{"formula": "maleevite (BaSi2B2O8)", "xc": "r2SCAN", "net spin moment [Bohr magnetons per atom]": 0.00}